Calculated properties

binary-encounter-Bethe (BEB) theory on G0W0 levels//ωB97X-D3(BJ) predicts that gaseous Ru(acac)(CO)2 (name: (acetylacetonato)dicarbonylruthenium) (remark: not checked against measurements) has a total electron-impact ionization cross section at 10 eV of 0.554 Å², a total electron-impact ionization cross section at 12 eV of 1.80 Å², a total electron-impact ionization cross section at 15 eV of 4.05 Å², a total electron-impact ionization cross section at 20 eV of 9.65 Å², a total electron-impact ionization cross section at 30 eV of 18.2 Å² and a total electron-impact ionization cross section at 50 eV of 25.7 Å². r²SCAN with a full core hole gives an O atom (neighbours Ga at 1.84 Å (which has 4 O), Ga at 1.90 Å (5 O), In at 2.15 Å (5 O)) in amorphous oxide of In and Ga in the atomic ratio 1:5 (defect-free, quenched sample 8, 1 eV broadening, energy scale calibrated to ZnO's measured peak) (remark: not checked against measurements; a learned potential made the glass) a σ_peak (O K-edge absorption, 1st of 4 peaks) of 1.04 Mb, a maximum cross-section σ_max of O K-edge absorption peak 2 of 4 of 0.67 Mb, an O K-edge absorption cross section at the 3rd of 4 peaks of 0.82 Mb and an absolute height of the 4th of 4 oxygen K-edge XAS peaks of 0.53 Mb. DFT-r2SCAN gives an As_i center in cubic MgZn7Se8 (F-43m) (an ordered alloy) (remark: the spin is unsure; a lower state may be missing; the guest may have taken a host atom's site) a N_unpaired (q = +3) of 0.0. DD-r²SCAN predicts that an Au_Zr center in monoclinic zirconia (P21/c) (net spin 0 μB at charge +1 and 1 μB at charge 0) (remark: one charge is never the lowest (negative U); the host also self-traps holes; such values missed their lab check) has a vertical optical ionization energy, hole to the valence band, initial charge state +1 of 4.68 eV.